DFT results

1. Nb₆C₅ (021) on a zinc selenide (110) substrate: r2SCAN+rVV10 with HSE06 band edges (remark: this method failed a lab check: a barrier's change between two metals on one substrate) n-type Schottky barrier 0.750 eV, p-type Schottky barrier 1.59 eV